Q: What does GGA-PBEsol give for LaAuZn2Si in Imm2 (+2.4% uniaxial strain along [100])?
A: The calculated band gap is 0.00 eV.